PBEsol predicts that S2Se2TeZn5 in I-4m2, tetragonal (remark: doubtful) has a directional harmonic mean hole mass ⟨1/m_h*⟩⁻¹ of 0.276 mₑ.